First-principles data

Formula	Space group	Functional	Remark	Formation energy [eV/atom]
Mg2SnS4	Pnma	DFT-r2SCAN	doubtful: it includes the strain energy of another functional's geometry	-1.17